First-principles data

PET-OMat-S (machine-learned potential) gives a monoclinic TaNb2W8(001) slab [C2/m, no. 12] (slab thickness = 6.9 Å) a surface energy of 3.2 J m⁻².